Computed values

When CaNb2C3 (C2/m, #12) is calculated with r²SCAN, the density is 5.84 g/cm³, the energy above competing phases is 250 meV/atom, the cohesive energy is 6.58 eV/atom and the states at Fermi level is 0.16 per eV per atom.